We ran DFT (PBE) on kagome SnCo and found that its net magnetic moment μ is 0.00 μB per atom.
We ran DFT (PBE) on AuCs5Te2 (space group Cmcm, #63) and found that its net magnetic moment μ is 0.00 μB per atom.
We ran r2SCAN meta-GGA on Al3TiLa2 (space group R-3m, #166) and found that its net magnetic moment μ is 0.00 μB per atom.
When BaP2O6 (space group P1) is calculated with r2SCAN meta-GGA, the net magnetic moment μ is 0.00 μB per atom.
When AuTeBr7 (space group P-1, #2) is calculated with r2SCAN+D4, the net magnetic moment μ is 0.00 μB per atom.
When RhPt2 (space group Pnma) is calculated with DFT (PBE), the net magnetic moment μ is 0.00 μB per atom.
When ZnNa2S2 (space group P-42m, #111) is calculated with r2SCAN+rVV10, the net magnetic moment μ is 0.00 μB per atom.
We ran r2SCAN+rVV10 on NbVO4 (space group P212121) and found that its net magnetic moment μ is 0.33 μB per atom.
We ran r2SCAN meta-GGA on Li5GaO4 (space group Pmmn) and found that its net magnetic moment μ is 0.00 μB per atom.
We ran r2SCAN meta-GGA on Tl2HfS3 (space group C2/m) and found that its net magnetic moment μ is 0.00 μB per atom.
We ran r2SCANh on Bi2Mg2Ba (space group P-3m1, #164) and found that its net magnetic moment μ is 0.00 μB per atom.
We ran r2SCAN meta-GGA on LiTe (space group P63/mmc, #194) and found that its net magnetic moment μ is 0.00 μB per atom.
When SrRb2Ge4 (space group R3m, #160) is calculated with HSE06 hybrid DFT, the net magnetic moment μ is 0.00 μB per atom.
When AlFe2O4 spinel (space group Fd-3m, #227) is calculated with r2SCAN meta-GGA, the net magnetic moment μ is 1.29 μB per atom.
We ran r2SCAN meta-GGA on FeW3Hf2 (space group P63/mmc, #194) and found that its net magnetic moment μ is 0.00 μB per atom.
We ran PBE+U on rock-salt manganese(II) oxide (space group Fm-3m, #225) and found that its net magnetic moment μ is 0.00 μB per atom.
When FeCoK2O4 (space group I-4, #82) is calculated with r2SCAN meta-GGA, the net magnetic moment μ is 0.12 μB per atom.
We ran r2SCAN+U on Mn2F3 (space group P-3m1, #164) and found that its net magnetic moment μ is 0.00 μB per atom.
When Pt9B (space group P-31m, #162) is calculated with DFT (PBE), the net magnetic moment μ is 0.00 μB per atom.
When trirutile VTa2O6 is calculated with DFT (PBE), the net magnetic moment μ is 0.00 μB per atom.
We ran r2SCAN+rVV10 on CuCl2·2H2O (space group C2/m, #12) and found that its net magnetic moment μ is 0.00 μB per atom.
When beta-gallium(II) sulfide is calculated with DFT (PBE), the net magnetic moment μ is 0.00 μB per atom.
We ran r2SCAN+rVV10 on TlLuTe2 (space group R3m) and found that its net magnetic moment μ is 0.00 μB per atom.
When SbAsP2 (space group P212121) is calculated with r2SCAN+rVV10, the net magnetic moment μ is 0.00 μB per atom.
We ran r2SCAN+rVV10 on NiMnP2 (space group P21/m, #11) and found that its net magnetic moment μ is 0.00 μB per atom.
When RhTaGe (space group Pnma, #62) is calculated with DFT (PBEsol), the net magnetic moment μ is 0.00 μB per atom.
We ran r2SCAN+U on Mg3Cr2Si3O12 (space group Ia-3d) and found that its net magnetic moment μ is 0.00 μB per atom.
When 1T-NiLi2O2 is calculated with r2SCAN+rVV10, the net magnetic moment μ is 0.00 μB per atom.
We ran r2SCAN meta-GGA on Al3Cu5La (space group Cmcm, #63) and found that its net magnetic moment μ is 0.00 μB per atom.
We ran r2SCAN meta-GGA on URuGe (space group P-62m) and found that its net magnetic moment μ is 0.00 μB per atom.
When TiH (titanium monohydride) (space group Ibam, #72) is calculated with DFT (PBEsol), the net magnetic moment μ is 0.00 μB per atom.
We ran r2SCAN+rVV10 on BiGd4O4Br (space group Pmmn, #59) and found that its net magnetic moment μ is 0.00 μB per atom.